{"formula": "gas-phase reaction Ir(hfac)(C2H4)2 → Ir(C2H4)2 + hfac", "case": "hfac: hexafluoroacetylacetonato", "xc": "r2SCAN-D4//PBE0-D3(BJ)", "remark": "not checked against measurements", "BDE at 298 K [kJ/mol]": 395.1}